We ran rev-vdW-DF2 on HfGeTe4 (Cmc2_1) (-0.75% biaxial strain parallel to (010)) and found that its calculated minimum direct band gap is 0.279 eV.